DFT results

Compound	Space group	System	Functional	Remark	Result
non-crystalline Ga-Zn oxide of metal composition Ga:Zn = 2:1	-	O atom (neighbours Ga at 1.86 Å (which has 4 O), Ga at 1.88 Å (4 O), Zn at 1.95 Å (4 O); 2.94 Å from the defect) at an O vacancy (charge +2; the missing O was bonded to 2 Ga and 1 Zn; nearest metals Ga at 2.3 Å, Ga at 2.5 Å, Ga at 2.6 Å, Zn at 3.1 Å and Ga at 3.4 Å)	r2SCAN	not checked against measurements; a learned potential made the glass; without the cell's charged background, about 0.2 eV higher per unit of positive charge; with the core hole its sign may differ	initial-state O 1s binding-energy shift (relative to its element's mean in the defect-free film) -0.49 eV; initial-state O 1s binding-energy shift (relative to the same atom without the defect) -0.25 eV
an O vacancy with added N near the interface of Al2O3 on Ge(001)	-	0.4 Å into the amorphous Al2O3 from interface 1, the upper (001) face of Ge against Al2O3	HSE06	one site in one model; this method missed its lab check	isotropic Ge-73 hyperfine coupling of the atom with the most spin (charge state 0) -6.9 MHz
TMS-functionalized α-cristobalite SiO2(101) with 2.4 O-TMS and 2.4 OH per nm²	-	O atom (in a molecule with no bond to the surface; bonded to H and C; accepting an H bond from O, donating an H bond to O) of intact adsorbed BuOH, θ = 0.61 nm⁻²	r²SCAN ΔSCF on r²SCAN+rVV10 geometries	not checked against measurements; one of several forms of this termination	core-level O 1s binding-energy shift (relative to O bonded to H and C in gaseous BuOH) -1.18 eV; initial-state part of the O 1s shift (relative to O bonded to H and C in gaseous BuOH) 0.18 eV; final-state (screening) part of the O 1s shift (relative to O bonded to H and C in gaseous BuOH) -1.36 eV
RhCl3 on the Al/Rh-terminated (110) surface of RhAl at an initial H coverage of 11.9 atoms nm⁻²	-	1.01 nm² surface supercell	RPBE//rev-vdW-DF2	the same calculation in rev-vdW-DF2 missed its lab check on clean surfaces; it may split as it lands	adsorption energy (negative if bound) -2.98 eV
Ti2CN	I4_1/amd	Cl(i) defect, energetically most favorable site, gaseous Cl2 as the Cl reservoir	r²SCAN+rVV10 on rescaled r²SCAN geometries	not checked against measurements; the lowest interstitial has a host atom off its site, which may take a high barrier to reach; in the undisturbed crystal it would dissolve less, bind to vacancies much more strongly and perhaps move faster; the small cell strains the interstitial, raising its energy	solution energy (without zero-point energy) 6.53 eV; solution energy (with zero-point energy from r2SCAN) 6.58 eV
hexagonal La2O3	P-3m1	N(O)–Y(La) pair, S = 1/2 center of charge 0 and roughly Cs symmetry, on the O site coordinated by 6 La at 2.73 Å on average	PBEsol on HSE06 geometries	-	net spin on all the La atoms 0.05 electrons; net spin on all the N atoms 0.84 electrons; net spin on all the O atoms 0.12 electrons; net spin on all the Y atoms 0.00 electrons
β-Si3N4	P6_3/m	Rh(i) defect, charge +2, spin 1/2, about Ci symmetry, nucleus: Si with 4 N at 1.70 to 1.78 Å, 2.81 Å from the atom with the most spin, mean of 2 alike	PBEsol on HSE06 geometries	-	net spin on the atom (in its Voronoi cell) 0.000 electrons
unsupported 5-cation-layer (111) slab cleaved from ferroelectric o-Hf0.5Zr0.5O2 (Pca21)	-	peroxide-forming O adatoms at a coverage of 4 per 45 Å² on each side, polar axis along [001], Hf and Zr on alternating planes	r²SCAN+rVV10	not checked against measurements	mean bond length of O bound to 3 cations (at the polarization's negative face) 2.08 Å; mean Bader charge of O bound to 3 cations (at the polarization's negative face) -1.30 e; mean bond length of O bound to 4 cations (at the polarization's negative face) 2.21 Å; mean Bader charge of O bound to 4 cations (at the polarization's negative face) -1.33 e; mean Bader charge of peroxide O bound to 2 cations (at the polarization's negative face) -0.63 e
diffusion of the Si self-interstitial along the Σ5 (310)[001] symmetric tilt grain boundary in fluorite CoSi2	-	-	PBEsol	not checked against measurements; the defect's lowest form includes an antisite, and might come apart; a path might leave an antisite behind; may depend on the cell's width	migration barrier in the easiest direction minus the bulk's -1.32 eV; migration barrier in the easiest direction minus the bulk's, plus the segregation energy -2.59 eV
monoclinic ZrO2	P21/c	Ni on Zr's site, charge -2, spin 1, about C1 symmetry, nucleus: O with 3 Zr at 2.11 to 2.22 Å and 1 Ni at 2.31 Å, 2.31 Å from the atom with the most spin	PBEsol on HSE06 geometries	-	isotropic ¹⁷O hyperfine coupling a -12.1 MHz; axial ¹⁷O hyperfine coupling b (A∥ = a + 2b) -3.29 MHz; quadrupole coupling eQVzz/h of ¹⁷O -0.85 MHz; net spin on the atom (in its Voronoi cell) 0.035 electrons
interstitial Ge atom close to the interface of HfO2/SiO2 with Si0.75Ge0.25(001) pseudomorphically strained to Si	-	0.9 Å into the Si0.75Ge0.25 from interface 4, the lower (001) face of Si0.75Ge0.25 against SiO2, bonded to 3 O at charge +2, bonded to 2 Si at charge -1	HSE06	one site in one model; this method missed its lab check	effective correlation energy U (charge 0) 1.88 eV
elementary step cyclo[CH(O)CHCHCHCH]* + O* -> cyclo[CCHCH(O)CHCH]* + OH* on the Ir(100) surface	-	-	harmonic transition-state theory on r²SCAN+rVV10//rev-vdW-DF2	the same calculation in rev-vdW-DF2 missed its lab check on barriers; the barrier may be too low, as DFT didn't follow the whole path	log10 of the forward rate constant in s⁻¹ (200 °C, per site at unit coverages) -0.3; log10 of the forward rate constant in s⁻¹ (300 °C, per site at unit coverages) 1.9; log10 of the forward rate constant in s⁻¹ (400 °C, per site at unit coverages) 3.6; log10 of the backward rate constant in s⁻¹ (300 °C, per site at unit coverages) 3.5